DFT results

Crystal; Space group; Case; Method; Result
orthorhombic TaP; Fdd2; -; PBE; highest zone-centre vibration of the computed cell 406.7 cm⁻¹
rhombohedral ordered Sc0.5Al0.5N; R-3m; -; PBE; highest zone-centre vibration of the computed cell 668.0 cm⁻¹
WS2; -; isolated sheet; r2SCAN; highest zone-centre vibration of the computed cell 436.3 cm⁻¹
trigonal CdZn5S6; P31m; -; PBE; "highest zone-centre vibration of the computed cell 318.8 cm⁻¹; energy of mixing from CdS and ZnS in the P63mc structure 6.330 meV/atom"
trigonal AlScB2N4; P3m1; -; PET-MAD-S 1.6 (machine-learned potential); highest zone-centre vibration of the computed cell 1173 cm⁻¹
cubic perovskite BiKO3; -; -; WC; highest zone-centre vibration of the computed cell 598.7 cm⁻¹
Co4Si3Ge; R3; -; SevenNet-l3i5+D3(BJ) (machine-learned potential); "highest zone-centre vibration of the computed cell 422.5 cm⁻¹; energy of mixing from CoSi and CoGe in the P213 structure 11.61 meV/atom"
diamond cubic Si; -; -; rSCAN; highest zone-centre vibration of the computed cell 518.7 cm⁻¹